First-principles data

At the ωB97M-V/SMD//B3LYP-D4 level, the intermediate in the aqueous cleavage of the Si-O bond of Si(OH)2-O in the ring Si(OH)2O(SiH2O) (a cluster model of strained SiO2) by H3PO4 with H3O⁺ (3 further explicit waters, etchant at 1 mol/L, its parts already together, associative path; at this point: adduct) shows a WBI(Si–O_leaving) of 0.62, an IAO net charge q(Si) of the central atom of 1.86 e and an IAO charge on the leaving O of -1.01 e.
According to r²SCAN-D4/SMD//B3LYP-D4, wet-etch cleavage of the Hf–O bond of Hf(OH)3–OTi(OH)3 (doped/mixed HfO2 cluster model) by H2O2(aq), O–O preserved (3 extra explicit H2O, [etchant] = 1 M, incoming ligand coordinates to the metal first) (remark: this method missed its lab check; the metal has fewer neighbors than in many solids, so may react far more easily than its film; the metal may hold too few waters; ωB97M-V's barriers on metals are below measured ones; forms with a further bridge, which can be much lower, were left out) has an activation free energy at 25 °C (largest rise from the reactants or any earlier minimum) of 54.1 kJ/mol and a log10(k_Eyring/s⁻¹) per bond at 25 °C with 1 mol/L etchant of 3.3.
At the r²SCAN level, Pd migration by the vacancy mechanism in OsAl in Pm-3m (on Al's site, paired with a vacancy of Al, rich limits set by the pure elements or spontaneous vacancies, ignoring other compounds) (remark: this method missed its lab check; a lower, disordered structure isn't counted; an upper bound; diffusion in real samples may be far faster) shows an E_a for diffusion, equilibrium c_v, Os-rich of 5.91 eV and an E_a for diffusion, equilibrium c_v, Al-rich of 6.79 eV.
At the PBE0-D3(BJ) on r²SCAN+rVV10 geometries level, one He atom in MgSiO3 with an amorphous structure (lowest-energy site in one cell, centered 2.37 Å from the nearest atom of the pristine glass, shortest contact He–O 2.48 Å) (remark: not checked against measurements; a learned potential made the glass) shows a dissolution energy (referenced to the free gas, negative if favorable) of 0.09 eV.
At the DLPNO-CCSD(T)/CBS//B3LYP-D4 plus ωB97M-V/SMD solvation level, Si-Si oxidation in the SiH2(SiH3)-SiH3 silicon cluster model by H2O2(aq) (1 further explicit water, etchant at 1 mol/L, an alternative to the lowest path found, one-step oxidation) (remark: this method missed its lab check) shows an activation free energy at 25 °C (largest rise from the reactants or any earlier minimum) of 152.2 kJ/mol.
According to RPBE, an ordered alloy with cadmium at a site fraction x = 1/16 on the molybdenum sublattice of Mo in Im-3m (neutral Mo15Cd supercell, space group Pm-3m) has an average lattice parameter a referred to the host unit cell of 3.192 Å.
At the rev-vdW-DF2 level, the step HCHO* → HCO* + H* on TMM-precovered Ru(0001) (2.9 TMM/nm²) (1.02 nm² cell, tmm: trimethylenemethane) (remark: this method missed its lab check on clean surfaces' barriers; an adsorbed state may be short-lived) shows a reverse E_a relative to isolated adsorbed products of 0.45 eV.
At the ωB97M-V/C-PCM//B3LYP-D4 level, the aqueous reaction of H3PO4 with SiF3–NHSiH3 (a molecular model of silicon nitride) to cleave the Si–N linkage (4 extra explicit H2O, [etchant] = 1 M, associative pathway) (remark: this method missed its lab check) shows a free energy of the Si–O bond-forming transition state TS1 relative to the isolated reactants at 25 °C of 25.9 kJ/mol, a Gibbs free energy of the first intermediate (adduct) relative to the separated reactants at 25 °C of 2.4 kJ/mol, a Gibbs free energy of the second transition state (H transfer) relative to the separated reactants at 25 °C of 25.3 kJ/mol, a Gibbs free energy of the second intermediate (adduct) relative to the separated reactants at 25 °C of -3.3 kJ/mol, a G_rel of the 3rd TS (Si-O bond-forming step, T = 25 °C, zero at separated reactants) of 12.6 kJ/mol and a Gibbs free energy of the third intermediate (adduct) relative to the separated reactants at 25 °C of -34.7 kJ/mol.
According to binary-encounter-Bethe (BEB) theory on G0W0 levels//ωB97X-D3(BJ), gaseous Zn(OSiMe3) (name: (trimethylsiloxo)zinc) (remark: not checked against measurements) has an electron energy at the peak of the ionisation cross section of 75 eV.
At the HSE06 + transition-state theory with a kT/h prefactor level, an O vacancy defect near the interface of an amorphous SiO2 film with a β-Ga2O3(-201) substrate (5.1 Å into the amorphous SiO2 from interface 1, total charge 0, reaction: Si-Si + a free H atom → Si• + H-Si, or a bridge of H) (remark: one path at one site in one model; not checked against measurements) shows a log10 of the reverse-reaction rate per second with zero-point vibrational energy correction, 125 °C of -1.1 and a log10 of the reverse-reaction rate per second with zero-point vibrational energy correction, 400 °C of 4.8.
At the r²SCAN level, a sulfur substitutional on arsenic complexed with the hydrogen interstitial in zinc-blende GaAs (net spin moment: 0 μB for charge +2, 1 μB for charge +1, metastable defect configuration for charge +2) (remark: one charge is never the lowest (negative U); the pair isn't bound at some charges; this method missed its lab check) shows an ε(+2/+1) − E_v of 0.27 eV and an E_c − ε(+2/+1) of 0.69 eV.
At the r²SCAN level, GaP (F-43m) with S on 6.25% of the P sites (1.5×10²¹ cm⁻³) (periodic array of neutral dopants, at the undoped r2SCAN lattice, no spin-orbit coupling) (remark: not checked against measurements; the sampled k-points may miss some valleys) shows a Fermi level relative to the conduction band minimum of the undoped host at the same electron concentration with a jellium background of 0.313 eV.
At the r²SCAN level, amorphous W50Si20N30 with one W atom replaced by Au (arithmetic mean over sites) (remark: not checked against measurements; a learned potential made the glass; some hops differ from the host atom's; only 1 site gave a value; sites were chosen for an easy hop of the host's atom) shows a solute–vacancy binding energy for an adjacent W vacancy (positive = attraction) of 0.41 eV and a difference in vacancy-mediated diffusion activation energy from W self-diffusion, taken as barrier difference less vacancy binding energy of -1.89 eV.
At the r²SCAN ΔSCF level, a Ga atom (with a share of the trapped electrons; neighbours O at 1.90, 1.97 and 1.97 Å; nearest metal In at 3.06 Å; 1.5 Å from the defect) at an O vacancy (charge 0; the missing O was bonded to 2 In and 1 Ga; nearest metals Ga at 1.5 Å, In at 1.9 Å, In at 2.4 Å, In at 3.2 Å and Ga at 3.3 Å) in amorphous In-Ga oxide (In:Ga = 2:1) (remark: not checked against measurements; a learned potential made the glass) shows a Ga 2p core-level shift (CLS) from the mean Ga binding energy in the pristine film of -0.37 eV.
At the r²SCAN on HSE06 geometries level, a chromium substitutional on titanium in antiferrodistortive TiSrO3 (charge +1, spin 1/2, about C1 symmetry, nucleus: O with 1 Cr at 1.76 Å, 1 Ti at 2.26 Å and 3 Sr at 2.60 to 2.80 Å, 1.76 Å from the atom with the most spin) (remark: some of the distortion may be the host's own; in a test radical the isotropic part was over 25% off the all-electron value) shows a ¹⁷O isotropic hyperfine coupling constant of 7.82 MHz and a ¹⁷O dipolar hyperfine coupling T (A∥ = a_iso + 2T) of -3.86 MHz.
At the r²SCAN on r²SCAN+rVV10 geometries level, a surface Cu atom (bonded to H and 8 Cu, and to Si of the adsorbate; 0.1 Å above the adsorbate-free surface's top heavy atom; one of 3 alike) beside reacted trisilylamine (split into H8NSi3 (on Cu) and H (on Cu)) on adsorbate-free Cu(100) (surface coverage 0.99 nm⁻²) (remark: other products may be lower) shows a Bader charge on Cu in the ground state of 0.07 e, a final-state Bader charge of Cu, including the core-hole charge of 0.56 e and a range of initial-state Cu 2p3/2 core-level shifts among like atoms (max − min) of 0.40 eV.
At the r²SCAN-D4//ωB97X-D3(BJ) level, the gas-phase protolysis Ti(N(CH3)2)3Cp + HCOOH → Ti(N(CH3)2)2(HCOO)Cp + HN(CH3)2 (remark: the same calculation in ωB97M-V missed its lab check on activation energies; a lower saddle may exist) shows a TS enthalpy at 298 K relative to separated reactants (singlet pathway, step 1 of 2) of -58.4 kJ/mol.
According to PBE0-D3(BJ)/SMD//B3LYP-D4 with no outer waters, the exchange reaction C3H4O4 + [TaO(C3H2O4)(OH)2(H2O)]⁻ ⇌ H2O + [Ta(C3H2O4)(C3H3O4)(OH)3]⁻ in aq. solution (ligand, in any protonation state: malonate) (remark: not checked against measurements, and ωB97M-V/SMD's mean absolute error on binding constants is 9.3 log units) has a log K at 25 °C of 5.0.
At the r²SCAN-D4//ωB97X-D3(BJ) level, the gas-phase dissociative ionization e⁻ + Mo(vtms)(CO)4 → Mo(vtms)(CO)3⁺ + CO + 2 e⁻ (vtms: vinyltrimethylsilane) (remark: not checked against measurements; a structure keeps a stray imaginary mode) shows a thermochemical threshold at 0 K of 8.67 eV.
At the RPBE level, a Ga DB backed by three N atoms near the interface of SiO2 with the polar faces of GaN (0.7 Å into the GaN from interface 1, the Ga face, (0001), of GaN against SiO2, total charge 0, reaction: among the atoms of Ga-H + NH3, a step that breaks Ga-H and N-H and forms Ga-N and H-H) (remark: one path at one site in one model; a more direct path may be much lower; not checked against measurements) shows a transition-state energy relative to the isolated neutral passivated site and gas-phase NH3 of 0.85 eV.
According to LAK on r²SCAN geometries, an In atom (bonded to 5 O; 2.64 Å from the defect) at an O vacancy holding two H (charge 0; as one H on metal and a hydroxyl; the missing O was bonded to 3 In; nearest metals In at 2.0 Å, In at 2.2 Å, In at 2.3 Å, Zn at 3.0 Å and In at 3.2 Å) in glassy InGaZnO4 (remark: such values missed their lab check, which had only other elements; a learned potential made the glass; includes a lasting rearrangement of the glass) has a ¹¹⁵In C_Q of -204 MHz.
At the r²SCAN level, a Ga atom (with a share of the trapped electrons; neighbours O at 1.83, 1.89 and 1.95 Å; nearest metal Ga at 2.52 Å; 1.42 Å from the defect) at an O vacancy (charge 0; the missing O was bonded to 3 Ga; nearest metals Ga at 1.4 Å, Ga at 1.8 Å, Ga at 2.2 Å, Ga at 2.8 Å and Ga at 3.0 Å) in glassy Ga2O3 (remark: a learned potential made the glass) shows an excess s-electron population in the atomic sphere over that of the same atom in the absence of the defect of 0.10.
According to HSE, carbon at an interstitial site near the interface of nitrided SiO2 with the polar basal faces of 4H-SiC (5.6 Å into the amorphous SiO2 from interface 2, the C face, (000-1), of 4H-SiC against nitrided SiO2, bonded to 2 O + 1 Si at charge +2, bonded to 1 O + 2 Si at charge -2) (remark: one site in one model) has a net spin moment of the cell at charge +2 of 0.00 μ_B, a shortest interatomic distance from the C atom to a bonded neighbour, O, charge state +2 of 1.253 Å and an IAO partial charge on C (charge state +2) of 0.37 e.
At the DD-PBE0 on HSE06 geometries level, La on Hf's site next to Sc on Hf's site in HfZrO4 in Pc (polar orthorhombic phase, Hf and Zr in alternate (001) planes, charge -1, spin 1/2, about C1 symmetry, nucleus: Sc with 7 O at 2.06 to 2.31 Å, part of the defect, 2.1 Å from the atom with the most spin) (remark: not checked against measurements; this charge is never the stable one) shows an eQV_zz/h at the ⁴⁵Sc nucleus of 21.8 MHz.